Computed values

YPt7Bi2P2 in I4/mmm
functional: DFT (r2SCAN)
Y 4d partial density of states at the Fermi level per eV per Y atom: 0.092
Pt 5d partial density of states at the Fermi level per eV per Pt atom: 0.18
Bi 6s partial density of states at the Fermi level per eV per Bi atom: 0.037
Bi 6p partial density of states at the Fermi level per eV per Bi atom: 0.42
P 3p partial density of states at the Fermi level per eV per P atom: 0.32

Ti3PdC in I4/mcm
functional: DFT (r2SCAN)
Ti 3d partial density of states at the Fermi level per eV per Ti atom: 0.54
Pd 4d partial density of states at the Fermi level per eV per Pd atom: 0.13
C 2p partial density of states at the Fermi level per eV per C atom: 0.055

RhGeSb in P21/c
functional: DFT (r2SCAN)
Rh 4d partial density of states at the Fermi level per eV per Rh atom: 0.31
Ge 4s partial density of states at the Fermi level per eV per Ge atom: 0.041
Ge 4p partial density of states at the Fermi level per eV per Ge atom: 0.42
Sb 5s partial density of states at the Fermi level per eV per Sb atom: 0.026
Sb 5p partial density of states at the Fermi level per eV per Sb atom: 0.54

Sr2Au7Zn12 in P-6
functional: DFT (r2SCAN)
Sr 4d partial density of states at the Fermi level per eV per Sr atom: 0.48
Au 5d partial density of states at the Fermi level per eV per Au atom: 0.053
Zn 3d partial density of states at the Fermi level per eV per Zn atom: 0.006

CaAu3Si in P4/nmm
functional: DFT (r2SCAN)
Ca 3d partial density of states at the Fermi level per eV per Ca atom: 0.46
Au 5d partial density of states at the Fermi level per eV per Au atom: 0.072
Si 3p partial density of states at the Fermi level per eV per Si atom: 0.31

Y2ThSi4 in Immm
functional: DFT (r2SCAN)
Y 4d partial density of states at the Fermi level per eV per Y atom: 0.47
Th 6d partial density of states at the Fermi level per eV per Th atom: 0.35
Th 5f partial density of states at the Fermi level per eV per Th atom: 0.33
Si 3p partial density of states at the Fermi level per eV per Si atom: 0.15

Sr2Ag2Ge in C2/c
functional: DFT (r2SCAN)
Sr 4d partial density of states at the Fermi level per eV per Sr atom: 0.16
Ag 4d partial density of states at the Fermi level per eV per Ag atom: 0.014
Ge 4s partial density of states at the Fermi level per eV per Ge atom: 0.019
Ge 4p partial density of states at the Fermi level per eV per Ge atom: 0.12

PdCu5Si2 in Immm
functional: DFT (r2SCAN)
Pd 4d partial density of states at the Fermi level per eV per Pd atom: 0.23
Cu 3d partial density of states at the Fermi level per eV per Cu atom: 0.11
Si 3p partial density of states at the Fermi level per eV per Si atom: 0.40